Computed values

1. AlBP2 (P3m1), +3% uniaxial strain along [1-100]: DFT (LDA) E_strained − E_unstrained 7.997 meV/atom, uniaxial stress (tension positive) 5.436 GPa